DFT results

Q: What does r²SCAN+rVV10 give for the monoclinic RbSiHSe(100) surface (C2/m, no. 12)?
A: The surface energy is 0.2 J/m2.

Q: What does r²SCAN+rVV10 give for the (11-20) surface of ThPd2Al3 (P6/mmm)?
A: The surface energy is 1.9 J/m2.

Task: estimate the GGA-PBE result for the CsCl-type ScIr(111) surface.
Answer: surface energy 2.1 J/m2

Q: What does GGA-PBE give for the cubic La₃Y(111) surface (Pm3̄m, no. 221)?
A: The surface energy is 0.8 J/m2.